Computed values

## MeCHO adsorbed on dried amorphous SiO2, with strained, exposed Si and 1.4 free OH per nm², undissociated, 0.69 molecules/nm²
rev-vdW-DF2//r2SCAN+rVV10 results
remark: the same calculation in r2SCAN+rVV10 missed its lab check; one small patch, and a learned potential made the glass; the surface is metastable, as it has a lower form; at best metastable, as a reacted form is lower in r2SCAN+rVV10
adsorption energy (negative if bound): -1.12 eV

## SiH4 adsorbed on Si(110), with one H on each top Si atom, coverage 0.80 per nm², intact
CCSD(T)-corrected RPA+rSE//r2SCAN+rVV10 results
remark: not checked against measurements
adsorption energy (negative if bound): -0.15 eV